First-principles data

r2SCAN meta-GGA gives N diffusion along the Σ3 (110) twist grain boundary in bcc Mo (remark: this method missed its lab check) an energy of substitutional N relative to the lowest-energy N configuration there of 1.73 eV and an E(N_i) − E(most stable N state there) of 0.00 eV.
GGA-PBEsol predicts that volume diffusion of N in BCC Ta (remark: the same calculation in r2SCAN missed its lab check) has an energy of substitutional N relative to the lowest-energy N configuration there of 2.74 eV and an E(N_i) − E(most stable N state there) of 0.00 eV.
GGA-PBEsol gives N diffusion along the coincidence interface of Cu(111) with Ti-terminated TiN(111) (matched at 4:3 surface cells, rotated by 30°, TiN strained by -2.4% and -2.4%) (remark: the same calculation in r2SCAN missed its lab check; an idealized interface) an energy of substitutional N relative to the lowest-energy N configuration there of 0.84 eV and an E(N_i) − E(most stable N state there) of 0.00 eV.